crystal	space group	system	method	result
InGaZnO$_4$	P2/m	$\mathrm{N_{O}}$–$\mathrm{F_{O}}$ center, Ga and Zn ordered in rows, charge +1, spin 1/2, on the O site with 2 Ga and 2 Zn at a mean 2.03 Å and the O site with 3 In and 1 Zn at a mean 2.12 Å, about Cs symmetry, nucleus: Zn with 4 O at 1.94 to 2.02 Å, 2.57 Å from the atom with the most spin	r²SCAN on HSE06 geometries	eQV_zz/h (⁶⁷Zn) 8.73 MHz; Voronoi atomic spin population ρ 0.017 electrons
ZnO	-	$\mathrm{V_{Zn}}$–$\mathrm{Ga_{Zn}}$ center, charge 0, spin 1/2, about C1 symmetry, nucleus: Zn with 4 O at 1.94 to 2.00 Å, 2.0 Å from the atom with the most spin	DFT-HSE06	eQV_zz/h (⁶⁷Zn) 16.4 MHz; EFG asymmetry (V$_{xx}$ − V$_{yy}$)/V$_{zz}$ 0.42; Voronoi atomic spin population ρ 0.005 electrons; site-projected net spin of s character (PAW sphere) -0.005 electrons; site-projected net spin of p character (PAW sphere) -0.006 electrons; d-orbital spin population in the atom's PAW sphere 0.016 electrons